Calculated properties

According to HISS, Au on Si's site near the interface of SiO2 on Si0.75Ge0.25(001) strained to Si (3.6 Å into the Si0.75Ge0.25 from interface 1) (remark: one site in one model) has an energy of the 0/-1 transition level relative to the valence-band edge of Si0.75Ge0.25 of 0.41 eV.